- one Ga atom on a free-standing trigonal-prismatic (1H) WSe2 monolayer missing one Se atom from its upper face: RPBE on r2SCAN+rVV10 geometries (remark: the same calculation in r2SCAN+rVV10 missed its lab check) energy relative to an adatom on the pristine sheet (at its deepest site) -0.80 eV
- zinc-blende gallium(III) arsenide, complex of a B-for-Ga substitution and an interstitial H atom, charge 0, spin 1/2, about C3v symmetry, nucleus: Ga with 4 As at 2.45 Å, 6.59 Å from the atom with the most spin, mean of 3 alike: hybrid DFT (HSE06) (remark: the isotropic part lacks core polarization) principal ⁶⁹Ga hyperfine value (smallest in size) 23.5 MHz, principal ⁶⁹Ga hyperfine value (middle in size) 23.8 MHz, principal ⁶⁹Ga hyperfine value (largest in size) 27.1 MHz
- hexagonal Ta2AlC in P63/mmc, No. 194, Nb-for-Al substitution: PBEsol on r2SCAN geometries (remark: not checked against measurements) solution energy (against bulk Nb and bulk Al) 0.97 eV
- reaction Ru(CO)2* → Ru(CO)* + CO* on Ru/Si-terminated CsCl-type RuSi(110) precovered with 8.2 SiCl per nm², slab cell with a surface area of 0.97 nm²: harmonic transition-state theory on rev-vdW-DF2 (remark: this method missed its lab check on clean surfaces' barriers; the surface itself rearranges; the layer rearranges into a higher form than its reference, and a lower one may exist; the layer has a lower arrangement that the search missed; the barrier may be too high, as the path starts above the reactants' lowest state; the search may have missed a lower arrangement of the layer; the layer is metastable; no saddle was found on the path) log10 of the forward rate constant in s⁻¹ (200 °C) 4.7, log10 of the forward rate constant in s⁻¹ (300 °C) 6.2, log10 of the forward rate constant in s⁻¹ (400 °C) 7.3
- metal-ferroelectric-metal stack of (111)-oriented Pca2_1 Hf0.5Zr0.5O2 and Pt(111) electrodes at zero bias, 6 cation planes thick, ordered alloy, fcc Pt strained to fit the film, abrupt single-domain model, polarization counted from cubic fluorite, with Si in place of all the outermost cations at its top interface, polarized away from the top interface: r2SCAN+rVV10 (remark: not checked against measurements; an electrode reconstructed; rough, as the potential in the film isn't linear; the film became distorted at an interface) electric displacement field in the film's middle 13.2 μC/cm²
- the aqueous cleavage of the Si-O bond of Si(OH)3-OSi(OH)3 (a cluster model of SiO2) by acid hydrolysis with H3O⁺, 6 further explicit waters, etchant at 1 mol/L, associative path: PBE0-D3(BJ)/SMD//B3LYP-D4 (remark: this method missed its lab check; a lower path may exist; probably too high, as the hydronium must stay beside the bond) Gibbs energy barrier at 25 °C (largest rise from the reactants or any minimum reached first) 77.0 kJ/mol, log10 of the Eyring rate per bond in s⁻¹ (25 °C, 1 mol/L of etchant) -0.7
- copper at the symmetric [1-10] tilt boundary Σ3 (112) of fcc rhodium, on Rh sites, solute coverage 1.41 atoms/nm²: LAK + Landauer transport (remark: the same calculation in r2SCAN missed its lab check on pure metals' clean boundaries; may not be converged) specific resistance added to the clean boundary's 0.033 fΩ m², specific resistance 0.381 fΩ m², mean electron reflection probability 47.0 %, Landauer conductance per area 1.236 ×10¹⁵ S/m²
- first transition state in the aqueous oxidation of the Si-Si bond of SiF3-SiH2PH2 (a cluster model of phosphorus-doped silicon) by H2O2, 3 further explicit waters, etchant at 1 mol/L, multistep oxidation; at this point: Si-O forms: B3LYP-D4/C-PCM Si-Si distance (bond to the leaving group) 2.337 Å, magnitude of the imaginary frequency 103 cm-1, Si-O distance (forming bond) 2.215 Å, angle between the forming bond and the bond to the leaving group 84 degrees
- uncoated rutile-phase GeO2(110), ordered monolayer of the alcohol C12H26O (R-OH → RO* + H*, R = dodecyl, H* on a surface anion), areal density 4.2 nm⁻², 3-molecule supercell: r2SCAN+rVV10 on rev-vdW-DF2 geometries (remark: not checked against measurements; sensitive to the slab's thickness; protons moved, so the layer isn't quite the equation's product) reaction energy per molecule (from the uncoated surface and the gas, negative if favourable) -2.41 eV
- a-GaZnO (Ga:Zn = 1:1), O atom (bonded to 2 Ga and 1 Zn; 3.55 Å from the defect) at interstitial H (charge -1; as a hydroxyl; nearest metals Zn at 2.2 Å, Ga at 2.5 Å, Zn at 2.5 Å, Zn at 2.7 Å and Ga at 3.0 Å): DFT (r2SCAN) (remark: not checked against measurements; a learned potential made the glass; metals trap two of the electrons; without the cell's charged background, about 0.2 eV higher per unit of positive charge; with the core hole its sign may differ) initial-state O 1s binding-energy shift (relative to its element's mean in the defect-free film) 0.03 eV, initial-state O 1s binding-energy shift (relative to the same atom without the defect) -0.20 eV
- freestanding (-111)-oriented monoclinic HfO2 (P21/c) thin film with a thickness of 6 cation layers, with 2 H2O taken up on each face, doped with 1 Ti for Hf per 44 Å² cell, dopants in the outermost cation layer: r2SCAN+rVV10 (remark: not checked against measurements) solution energy (taking up rutile TiO2 and giving off monoclinic HfO2) 0.170 eV per Ti
- O dangling bond (backed by one Si) with F in place of the O near the interface of amorphous SiO2 on monolayer MoS2, 3.4 Å into the a-SiO2 from interface 2: HSE06+D3(BJ) (remark: one site in one model; not checked against measurements) passivation reaction energy (negative if exothermic) exchanging atoms with F2 molecules and O2 molecules (Fermi level at mid-gap of monolayer MoS2) -3.64 eV
- a-InGaO (In:Ga = 1:2), O atom (bonded to 1 In and 2 Ga; to 1 In and 3 Ga without the defect; 2.88 Å from the defect) at interstitial H (charge -1; as a hydroxyl; nearest metals Ga at 2.3 Å, In at 2.5 Å, In at 2.5 Å, In at 2.8 Å and Ga at 3.1 Å): HSE06 on r2SCAN geometries (remark: such values missed their lab check; a learned potential made the glass; metals trap two of the electrons, and in HSE06 such forms are almost never as stable as charge +1; includes a lasting rearrangement of the glass) quadrupole coupling C_Q of ¹⁷O 4.94 MHz
- a-GaZnO (Ga:Zn = 5:1), O atom (bonded to 2 Ga and 1 Zn; to 2 Ga and 2 Zn without the defect; 2.64 Å from the defect) at an O vacancy (charge +2; the missing O was bonded to 2 Ga and 2 Zn; nearest metals Ga at 2.2 Å, Ga at 2.4 Å, Zn at 2.5 Å, Zn at 2.8 Å and Ga at 3.4 Å): DFT (r2SCAN) (remark: not checked against measurements; a learned potential made the glass; without the cell's charged background, about 0.2 eV higher per unit of positive charge; with the core hole its sign may differ) initial-state O 1s binding-energy shift (relative to its element's mean in the defect-free film) -0.05 eV, initial-state O 1s binding-energy shift (relative to the same atom without the defect) 0.07 eV
- β-gallia, complex of a Li-for-Ga substitution and an interstitial H atom, charge 0, spin 1/2, on the Ga site with 4 O at a mean 1.84 Å, about C1 symmetry, nucleus: Ga with 6 O at 1.92 to 2.08 Å, 2.0 Å from the atom with the most spin: r2SCAN on HSE06 geometries (remark: the isotropic part lacks core polarization; in a test radical the isotropic part was over 25% off the all-electron value) isotropic ⁶⁹Ga hyperfine coupling a -58.6 MHz, axial ⁶⁹Ga hyperfine coupling b (A∥ = a + 2b) -0.51 MHz
- extra H atom at an interstitial site near the amorphous HfO2/amorphous SiO2 interface, 1.8 Å inside a-HfO2 from interface 1, coordinated by 1 O (q = +1) or 2 Hf (q = -1), EF = EV of a-HfO2, H2 molecule reference: hybrid DFT (HSE06) (remark: one site in one model; the H stays a proton, with its electrons on the stack's own atoms; not converged with the cell's size; not checked against measurements) formation energy (charge 0) 1.69 eV
- hexagonal La2O3 in P-3m1, F on O's site next to Sr on La's site, charge +1, spin 1/2, on the O site with 6 La at a mean 2.73 Å, about C1 symmetry, nucleus: O with 5 La at 2.79 to 2.83 Å, 1 Sr at 2.83 Å and 6 O at 2.98 to 3.19 Å, with the most spin: DD-PBE0 on HSE06 geometries (remark: a lower, rearranged state exists) isotropic ¹⁷O hyperfine coupling a -34.6 MHz, axial ¹⁷O hyperfine coupling b (A∥ = a + 2b) -120 MHz, quadrupole coupling eQVzz/h of ¹⁷O -15.6 MHz, net spin on the atom (in its Voronoi cell) 0.851 electrons
- W(110) with no preadsorbed species, band of the C-C stretch of CH bonded to two C and Ru (the lower in wavenumber of 2 such; one mode per cell) at the reacting site after the step RuCp2 → Ru(C5H5)* + C5H5*, 1.1 nm² per periodic cell: rev-vdW-DF2 (remark: such values missed their lab check in r2SCAN+rVV10; the product may have lower forms) harmonic wavenumber 1106 cm-1
- low-density amorphous InGaZnO4 (5.24 g/cm³), Zn atom (neighbours O at 1.95, 2.03 and 2.09 Å; H at 1.53 Å; nearest metal Zn at 2.96 Å; 1.53 Å from the defect) at an O vacancy with one H 4.2 Å away (charge -1; as H on metal; the missing O was bonded to 2 In and 1 Zn; the metals nearest to the vacant site are In at 1.6 Å, In at 1.8 Å, Zn at 2.2 Å, Zn at 2.6 Å and In at 3.4 Å): r2SCAN ΔSCF (remark: not checked against measurements; a learned potential made the glass; metals trap two of the electrons, and in HSE06 such forms are almost never as stable as charge +1; without the cell's charged background, about 0.2 eV higher per unit of positive charge) core-level Zn 2p binding-energy shift (relative to its element's mean in the defect-free film) 0.18 eV
- amorphous oxide with a metal composition of In:Ga:Zn = 1:4:1, O atom (neighbours Ga at 1.88 Å (which has 3 O), Zn at 1.92 Å (4 O), In at 2.09 Å (5 O); 2.92 Å from the defect) at an O vacancy (charge 0; the missing O was bonded to 3 Ga and 1 Zn; nearest metals Ga at 1.4 Å, Ga at 1.8 Å, Ga at 2.4 Å, Zn at 2.5 Å and Ga at 3.7 Å): r2SCAN with a full core hole (remark: such values missed their lab check; a learned potential made the glass) shift of the onset of the O K-edge absorption (relative to the same atom without the defect) -0.36 eV, shift of the centroid of the O K-edge absorption (relative to the same atom without the defect) 0.13 eV
- aqueous conversion of [Ru(C2HO4)(H2O)5]⁺ (octahedral, singlet, ligand bound by 1 carboxyl O, protonated at carboxyl O) to [Ru(C2HO4)(H2O)4]⁺ (octahedral, singlet, ligand bound by 2 carboxyl O, protonated at carboxyl O), balanced by liquid water; ligand, in any protonation state: oxalate: PBE0-D3(BJ)/SMD//B3LYP-D4 with no outer waters (remark: not checked against measurements) standard Gibbs energy change at 25 °C 3.7 kJ/mol
- orthorhombic Hf0.5Zr0.5O2 between TiN(111) electrodes, O atom (bonded to 2 Hf at 2.06 to 2.11 Å and 1 Zr at 2.07 Å; 2.4 Å from the defect's centre; 3.6 Å into the orthorhombic Hf0.5Zr0.5O2 from the electrode's outer plane that the polarization points away from) at F on O's site (1.4 Å outside the electrode's outer plane that the polarization points away from) in a stack: PBEsol ΔSCF on r2SCAN geometries (remark: atoms' shifts narrowly missed their lab check; one small model of the interface; atoms move off their sites; the stack's own moments are left out; the oxide's binding energies are probably too high) core-level O 1s binding energy (from the Fermi level, calibrated to one measured line) 531.24 eV
- amorphous SiOCN with 11 at.% H (Si40O40N18C10H14 model), reaction Si-C + H2S → Si-SH + H-C of one molecule with one Si-C bond, reacting bond 1.98 Å, picked for a low TS and a low product, attacked Si CN = 2 O + 1 N + 1 C, leaving C CN = 2 H + 2 Si, angles to the bond 97°/109°/140°: transition-state theory on r2SCAN+rVV10 (remark: not checked against measurements; the glass is a bond-switching model; includes a lasting rearrangement of the glass; no tunnelling or back reaction) log10 of the rate per bond in s⁻¹ (in equilibrium with the gas at 1 bar, 400 °C) -3.4, log10 of the rate per bond in s⁻¹ (in equilibrium with the gas at 1 bar, 900 °C) 0.7
- cubic Zn4SeS3 in P-43m, No. 215, Y-for-Zn substitution, ordered alloy: DD-RSH-CAM (remark: a charge may not be stable; this method missed its lab check) transition level above valence band (+1/0) 3.46 eV, transition level below conduction band (+1/0) 0.24 eV, transition level above valence band (0/-1) 3.48 eV, transition level below conduction band (0/-1) 0.22 eV